Calculated properties

1. MgCd2ZnO4 (space group R3m), V_Cd× defect (site 2 of 2), 32-atom supercell, referenced to the pure elements: GGA-PBEsol formation energy 4.84 eV
2. WMoB (space group P3m1), W_Mo× defect, 27-atom supercell, referenced to the pure elements: GGA-PBEsol formation energy 0.03 eV
3. NbMoB4 (space group P6/mmm), Mo_Nb× defect, 24-atom supercell, referenced to the pure elements: GGA-PBE (remark: doubtful: it includes the strain energy of another functional's geometry) formation energy 1.29 eV
4. wurtzite MgTe (space group P63mc), neutral Li interstitial, 36-atom cell, Te-rich: AM05 (remark: doubtful: it includes the strain energy of another functional's geometry) formation energy 1.03 eV
5. ReAg2Cl6 (space group R-3), V_Ag× defect, 36-atom supercell, referenced to the pure elements: rev-vdW-DF2 formation energy 0.35 eV
6. TiTaAlC (space group P-3m1), V_Ta× defect, 32-atom supercell, referenced to the pure elements: MACE-MPA-0 (machine-learned potential) formation energy 4.00 eV
7. WMoSe4 (space group P-6m2), neutral Mo-on-Se antisite (next to 3 W), 24-atom cell, from the pure elements: optB88-vdW (remark: doubtful: it includes the strain energy of another functional's geometry) formation energy 4.79 eV
8. Cd3MgSe4 (space group R-3m), Mg_i× defect, 32-atom supercell, referenced to the pure elements: optB86b-vdW (remark: doubtful: it includes the strain energy of another functional's geometry) formation energy -0.04 eV
9. rutile-type IrO2, V_Ir× defect, supercell size: 24 atoms, chemical potential limit: Ir-rich: LDA (remark: doubtful: it includes the strain energy of another functional's geometry) formation energy 3.76 eV
10. SnSi2Ge3 (space group P3m1), O_i× defect, 24-atom supercell, referenced to the pure elements: LDA (remark: doubtful: it includes the strain energy of another functional's geometry) formation energy -2.79 eV
11. MgZnAl4O8 (space group F-43m), H_i× defect, 28-atom supercell, referenced to the pure elements: GGA-PBEsol formation energy 2.94 eV
12. HfGe2SiO8 (space group P2), V_Ge× defect (site 2 of 2), 24-atom supercell, referenced to the pure elements: GGA-PBE formation energy 9.79 eV
13. CdZnSeTe (space group R3m), Cd_Te× defect, 28-atom supercell, referenced to the pure elements: GGA-PBE (remark: doubtful: it includes the strain energy of another functional's geometry) formation energy 3.46 eV
14. AlCl3 (space group C2/m), V_Cl× defect (site 1 of 2), -1.5% biaxial (001) strain, 32-atom supercell, Al-rich conditions: PBEsol+D3(BJ) (remark: doubtful: it includes the strain energy of another functional's geometry) formation energy 2.02 eV
15. Pt5S2Se8 (space group P1), Pt_Se× defect (site 8 of 8), 30-atom supercell, referenced to the pure elements: rev-vdW-DF2 (remark: doubtful: it includes the strain energy of another functional's geometry) formation energy 1.37 eV
16. SrAg4AsSb (space group R3m), neutral As vacancy, 28-atom cell, from the pure elements: GGA-PBEsol formation energy 1.38 eV